Compound  Space group  Case  Method  Remark  Result
In5Ga3As8  Pm  -  DFT-r2SCAN  doubtful: the gap is so narrow that the bands may be crossed or inverted  computed smallest direct gap 0.098 eV
LaTiO<sub>3</sub>  P3m1  -  DFT-r2SCAN  -  density 5.888 g/cm³; mean distance to the nearest neighbour 2.170 Å; lattice constant a 3.643 Å; lattice constant c 5.759 Å; mean distance from the Ti site to its 4 nearest neighbours 2.078 Å
Ta2AlC MAX phase  P63/mmc  at 15 GPa  DFT-r2SCAN  -  change in volume -6.110 %
FeIr4In3  P4/mmm  +2.4% biaxial strain in the (001) plane, other dimensions held  DFT-PBEsol  doubtful  magnetocrystalline anisotropy (positive for an easy axis) 0.255 meV/atom; magnetocrystalline anisotropy per volume (positive for an easy axis) 2.471 MJ/m³
Nb<sub>3</sub>Cr<sub>2</sub>  I4/mmm  -  SevenNet-l3i5 (machine-learned potential)  without LO-TO splitting  highest zone-center phonon frequency 253 cm⁻¹
Ti5Ga  Cmmm  on the lattice of Ti5Sn  MACE-MPA-0 (machine-learned potential)  -  shear modulus (Hill average) 30.12 GPa; Young's modulus (Hill average) 81.21 GPa; Poisson's ratio (Hill average) 0.348; longitudinal speed of sound in a polycrystal 5.187 km/s; transverse speed of sound in a polycrystal 2.504 km/s; elastic Debye temperature 320.9 K
MnNi<sub>7</sub>  Fm-3m  under an applied pressure of 16 GPa  PBEsol+SOC  -  density of states within about 0.2 eV of the Fermi level 1.292 states/eV per atom; largest spin moment on one atom 2.985 μB; largest orbital moment on one atom, in size 0.059 μB
Y<sub>2</sub>BiTe  Fd-3m  -  SevenNet-0 (machine-learned potential)  -  volume 31 Å³ per atom
InTe-II  -  +1% [110] uniaxial strain  DFT (LDA)  -  density of states within about 0.2 eV of the Fermi level 0.435 states/eV per atom; mean Fermi velocity 10.64 10⁵ m/s; energy relative to the unstrained cell 0.383 meV/atom; uniaxial stress, positive in tension 0.456 GPa
Ca<sub>3</sub>Y  Cmmm  -  DFT-PBEsol  -  formation energy 0.1 eV per atom
LuScTl<sub>2</sub>Se<sub>4</sub>  P2/m  -  DFT-PBEsol  -  transverse speed of sound in a polycrystal 1.935 km/s; elastic Debye temperature 216.2 K
MnNi<sub>5</sub>  P-62m  -1.5% biaxial strain parallel to (0001)  DFT-r2SCAN  -  computed band gap 0.0 eV
Pb<sub>3</sub>MgHg<sub>2</sub>Te<sub>6</sub>  Cmmm  -  DFT-r2SCAN  -  formation energy -0.4 eV per atom
ZrTi<sub>2</sub>VC<sub>4</sub>  C2/m  -3.6% biaxial strain parallel to (001)  DFT (LDA)  -  computed band gap 0.0 eV
RbPbRhF<sub>6</sub>  F-43m  under an applied pressure of 4 GPa  PET-OMat-S (machine-learned potential)  -  volume 14 Å³ per atom
AsS<sub>3</sub>F  Pc  using the PS<sub>3</sub>F cell parameters  rev-vdW-DF2  -  computed smallest direct gap 0.834 eV